Computed values

1. O vacancy near an interface of the HfO2/SiO2/Si(110) stack, within the amorphous HfO2 layer, at a distance of 2.9 Å from its first boundary with SiO2 (interface 2), site with 4 nearest-neighbor Hf: hybrid DFT (HSE06) (remark: one site in one model; shallow levels aren't counted; the defect moves or rebonds away from this site; a lower structure may be missing) Fermi-level-independent charge state within the band gap of Si 2 e
2. regular near-interface Si-Si bond in a nitrided-SiO2/Si(001) stack, 1.2 Å on the Si side of interface 1, site with 1 N and 3 Si bonded neighbours: hybrid DFT (HSE06) (remark: one site in one model; shallow levels aren't counted) Fermi-level-independent charge state within the band gap of Si 0.00 e
3. interface between Si4O5N2 and Si(001), Si dangling bond (backed by three Si, a model of the Pb1 centre) with B in place of the Si near the interface, in the silicon, 1.1 Å away from interface 2: HISS (remark: one site in one model; shallow levels aren't counted) Fermi-level-independent charge state within the band gap of Si 0.00 e